First-principles data

With HISS+SOC, we obtain for Sc4CBiPb (space group Cmcm) a calculated electronic band gap of 0.00 eV. With SevenNet-0 (machine-learned potential), we obtain for Y2CS (space group P63/mmc) a compression modulus of 104 GPa. With DFT (r2SCAN), we obtain for a neutral Cu interstitial in CdZn5SeTe5 (space group P3m1) (36-atom cell) (remark: doubtful: the moment doesn't fit the electron count, so bands are partly filled on this k-mesh) a total spin magnetic moment of the cell of 0.750 μ_B and a maximum site-projected spin moment of 0.078 μ_B. Calculations on a substitutional Si impurity at the Ge site in YPdZnGe2 (yttrium palladium zinc germanide) (space group I-4m2) (on 1 of 10 sublattice sites) with rev-vdW-DF2 (remark: doubtful: it includes the strain energy of another functional's geometry) yield a substitution energy of -0.30 eV. Calculations on intermetallic AuCu2In4 (space group P-1) with DFT (LDA) yield a calculated electronic band gap of 0.00 eV. With DFT (r2SCAN), we obtain for AlB2-type NbB2 a density of states within about 0.4 eV of the Fermi energy of 0.314 states/eV per atom. Calculations on the (010) surface of RhAsS (space group Pca21) (5.8 Å film) with HISS yield a CBM depth below vacuum of 4.45 eV. With hybrid DFT (HSE06), we obtain for a neutral vacancy on the Mg sublattice (next to 10 Mg and 2 Y) in intermetallic Mg14YMn (space group P-6m2) (32-atom supercell, referenced to the pure elements) (remark: doubtful: it includes the strain energy of another functional's geometry) a formation energy E_f of 0.91 eV. Calculations on a neutral vacancy on the Nb sublattice (next to 7 Mn, 6 Nb and 1 Ru) in intermetallic Nb6Mn5Ru (space group Immm) (24-atom simulation cell) with HSEsol yield a density of states within about 0.4 eV of the Fermi energy of 0.321 states/eV per atom. With DFT (r2SCAN), we obtain for neutral Zn on the Mg site in intermetallic Mg2Cu3Zn (space group P63/mmc) (36-atom supercell, referenced to the pure elements) a formation energy E_f of 0.42 eV. With hybrid DFT (HSE06), we obtain for Sb substituting for Te (site 3 of 7) in HgZn7SeTe7 (space group Pm) (1 in 14) (remark: doubtful) a total spin magnetic moment of the cell of 0.000 μ_B and a maximum site-projected spin moment of 0.000 μ_B. Calculations on MnAlSi (manganese aluminum silicide) (space group P4/nmm) with DFT-PBEsol yield a cell volume per atom of 13.6 Å^3/atom. With vdW-DF3-opt2, we obtain for Te substituting for Sb in In5NAs3Sb (space group R3m) (1 in 4) (remark: doubtful: it includes the strain energy of another functional's geometry) a substitution energy of -0.45 eV. With DFT (r2SCAN), we obtain for a neutral vacancy on the Ni sublattice (site 1 of 2) in RhFeNi2O6 (rhodium iron nickel oxide) (space group R3) (40-atom simulation cell) a mean outward relaxation of the nearest neighbours around the defect of 0.127 Å and a maximum host-atom displacement of 0.295 Å. With DFT-PBEsol, we obtain for Co3RuNi4Si4 (cobalt ruthenium nickel silicide) (space group Pm) a compression modulus of 228 GPa. With DFT-PBEsol, we obtain for SrCa8Mg4 (space group I4/mmm) a density of states within about 0.4 eV of the Fermi energy of 1.037 states/eV per atom, a Hill shear modulus of 9.52 GPa, an aggregate Young's modulus Y (VRH) of 24.86 GPa, an elastic constant C11 of 42.19 GPa, an elastic constant C12 of 8.41 GPa and an elastic constant C13 of 13.77 GPa. With hybrid DFT (HSE06), we obtain for Sr2Zn4InAl3 (space group C222) a density of states within about 0.4 eV of the Fermi energy of 0.326 states/eV per atom. Calculations on a neutral vacancy on the Mg sublattice in MgCu2O4 (magnesium copper oxide) (space group Imma) (28-atom supercell, referenced to the pure elements) with hybrid DFT (HSE06) (remark: doubtful: it includes the strain energy of another functional's geometry) yield a formation energy E_f of 8.35 eV. Calculations on a substitutional In impurity at the Hg site in HgCu2GeSe2Te2 (space group C2) (on 1 of 4 sublattice sites) with r²SCAN+SOC (remark: doubtful: it includes the strain energy of another functional's geometry) yield a substitution energy of -0.14 eV. Calculations on the intermetallic Pt3Sn4(001) surface (space group C2/m) (10.8 Å thin film) with DFT (r2SCAN) yield a density of states within about 0.2 eV of the Fermi energy of 0.473 states/eV per atom. Calculations on Ni2InTe (nickel indium telluride) (space group Pbcm) with PET-OMat-S (machine-learned potential) yield a cell volume per atom of 17.9 Å^3/atom. Calculations on TaW4Ir5 (space group P4/mmm) with DFT-PBEsol yield a calculated electronic band gap of 0.00 eV. With hybrid DFT (HSE06), we obtain for the (001) surface of Sc2ZrN3 (space group Immm) (14.3 Å film) (remark: doubtful: it includes the strain energy of another functional's geometry) a specific surface energy of 2.77 J/m^2. Calculations on a neutral vacancy on the Cu sublattice (11-fold site) in intermetallic Cu7Zn2 (space group P-62m) (Zn-rich limit, 27-atom supercell) with hybrid DFT (HSE06) (remark: doubtful: it includes the strain energy of another functional's geometry) yield a formation energy E_f of 0.68 eV.